First-principles data

IrCo6Ni5 [Cmmm], +4.5% uniaxial strain along [001], other dimensions held by r2SCAN meta-GGA -> density of states within about 0.4 eV of the Fermi level 0.881 states/eV per atom, spin polarisation near the Fermi level -61.54 %, largest spin moment on one atom 2.067 μB, energy relative to the unstrained cell 21.36 meV/atom, uniaxial stress, positive in tension 13.20 GPa